Simulation summary

## erbium arsenide contact to In$_2$AsP(001)
r²SCAN with HSE06 band edges results
remark: this method failed a lab check: a barrier's change between two contacts on one III–V crystal; this method failed a lab check: a barrier's change between two nitrides or other such compounds on Si or Ge; 4f levels left out
electron barrier height: 0.245 eV
hole barrier height: 0.505 eV